{"formula": "wesselsite (CuSrSi4O10)", "case": "300 K", "xc": "r2SCAN", "median mean free path of heat-carrying phonons [nm]": 2.3, "median lifetime of the phonons responsible for heat conduction [ps]": 1.1}
{"formula": "NiC2N4H2", "sg": "Pnnm", "case": "at 300 K", "xc": "r2SCAN", "median mean free path of heat-carrying phonons [nm]": 25, "median lifetime of the phonons responsible for heat conduction [ps]": 6.5}
{"formula": "Ga3Sc2Y3O12", "sg": "Ia-3d, No. 230", "case": "600 K", "xc": "r2SCAN", "median mean free path of heat-carrying phonons [nm]": 32, "median lifetime of the phonons responsible for heat conduction [ps]": 8.2}
{"formula": "TiS2O6", "sg": "P21/c, No. 14", "case": "300 K", "xc": "r²SCAN+U", "median mean free path of heat-carrying phonons [nm]": 2.9, "median lifetime of the phonons responsible for heat conduction [ps]": 1.4}
{"formula": "Ga2Al2As2O9", "sg": "Pbam", "case": "at 300 K", "xc": "r2SCAN", "median mean free path of heat-carrying phonons [nm]": 100, "median lifetime of the phonons responsible for heat conduction [ps]": 25}
{"formula": "Cu2TlO2", "sg": "Imma, No. 74", "case": "300 K", "xc": "r2SCAN", "median mean free path of heat-carrying phonons [nm]": 11, "median v_g (heat carriers) [km/s]": 1.5, "median lifetime of the phonons responsible for heat conduction [ps]": 7.3}
{"formula": "NbP4O12", "sg": "C2/c, No. 15", "case": "600 K", "xc": "r2SCAN", "median mean free path of heat-carrying phonons [nm]": 8.0, "median v_g (heat carriers) [km/s]": 3.1, "median lifetime of the phonons responsible for heat conduction [ps]": 2.1}
{"formula": "Ba2EuTaO6", "sg": "R-3", "case": "at 300 K", "xc": "r2SCAN", "median mean free path of heat-carrying phonons [nm]": 2.0, "median v_g (heat carriers) [km/s]": 1.9, "median lifetime of the phonons responsible for heat conduction [ps]": 1.3}
{"formula": "Al5La3S12", "sg": "Ia-3d, No. 230", "case": "300 K", "xc": "r2SCAN", "median mean free path of heat-carrying phonons [nm]": 190, "median v_g (heat carriers) [km/s]": 3.0, "median lifetime of the phonons responsible for heat conduction [ps]": 37}
{"formula": "NZP-type CaTi4P6O24", "case": "300 K", "xc": "r2SCAN", "median mean free path of heat-carrying phonons [nm]": 3.2, "median lifetime of the phonons responsible for heat conduction [ps]": 1.4}
{"formula": "quadruple perovskite Fe4Cu3PrO12", "case": "600 K", "xc": "r²SCAN+U", "median mean free path of heat-carrying phonons [nm]": 37, "median v_g (heat carriers) [km/s]": 3.8, "median lifetime of the phonons responsible for heat conduction [ps]": 10}
{"formula": "LiH2C5O4", "sg": "P-1, No. 2", "case": "300 K", "xc": "r2SCAN", "median mean free path of heat-carrying phonons [nm]": 12, "median lifetime of the phonons responsible for heat conduction [ps]": 4.5}
{"formula": "Na3B3O7H2", "sg": "Pnma, No. 62", "case": "300 K", "xc": "r2SCAN", "median mean free path of heat-carrying phonons [nm]": 12, "median lifetime of the phonons responsible for heat conduction [ps]": 3.5}
{"formula": "MoMgSr2O6", "sg": "I4/m, No. 87", "case": "300 K", "xc": "r2SCAN", "median mean free path of heat-carrying phonons [nm]": 1.6, "median v_g (heat carriers) [km/s]": 2.6, "median lifetime of the phonons responsible for heat conduction [ps]": 0.65}
{"formula": "AlLiB14", "sg": "Imma, No. 74", "case": "600 K", "xc": "r2SCAN", "median mean free path of heat-carrying phonons [nm]": 1.8, "median v_g (heat carriers) [km/s]": 3.0, "median lifetime of the phonons responsible for heat conduction [ps]": 0.70}
{"formula": "CuCrF6", "sg": "R-3", "case": "at 600 K", "xc": "r²SCAN+U", "median mean free path of heat-carrying phonons [nm]": 12, "median v_g (heat carriers) [km/s]": 3.6, "median lifetime of the phonons responsible for heat conduction [ps]": 3.1}
{"formula": "kieserite-type CoSO4·H2O", "case": "300 K", "xc": "r²SCAN+U", "median mean free path of heat-carrying phonons [nm]": 15, "median lifetime of the phonons responsible for heat conduction [ps]": 5.3}
{"formula": "U2(C2O4)F6·2H2O", "sg": "C2/c, No. 15", "case": "300 K", "xc": "r²SCAN+U", "median mean free path of heat-carrying phonons [nm]": 28, "median lifetime of the phonons responsible for heat conduction [ps]": 10}
{"formula": "MgCN2", "sg": "R-3m", "case": "at 600 K", "xc": "r2SCAN", "median mean free path of heat-carrying phonons [nm]": 10, "median lifetime of the phonons responsible for heat conduction [ps]": 1.9}
{"formula": "SrN6", "sg": "Fddd, No. 70", "case": "300 K", "xc": "r2SCAN", "median mean free path of heat-carrying phonons [nm]": 12, "median v_g (heat carriers) [km/s]": 2.3, "median lifetime of the phonons responsible for heat conduction [ps]": 4.8}
{"formula": "CuVO4", "sg": "Imma", "case": "at 600 K", "xc": "r²SCAN+rVV10", "median mean free path of heat-carrying phonons [nm]": 4.4, "median v_g (heat carriers) [km/s]": 3.7, "median lifetime of the phonons responsible for heat conduction [ps]": 1.0}
{"formula": "Fe2S3O12", "sg": "R-3, No. 148", "case": "300 K", "xc": "r²SCAN+U", "median mean free path of heat-carrying phonons [nm]": 7.7, "median lifetime of the phonons responsible for heat conduction [ps]": 3.1}
{"formula": "Ga2SrB2O7", "sg": "Cmcm, No. 63", "case": "300 K", "xc": "r2SCAN", "median mean free path of heat-carrying phonons [nm]": 7.6, "median v_g (heat carriers) [km/s]": 2.4, "median lifetime of the phonons responsible for heat conduction [ps]": 3.3}
{"formula": "In3GaO6", "sg": "Ia-3", "case": "at 600 K", "xc": "r2SCAN", "median mean free path of heat-carrying phonons [nm]": 31, "median v_g (heat carriers) [km/s]": 3.1, "median lifetime of the phonons responsible for heat conduction [ps]": 8.5}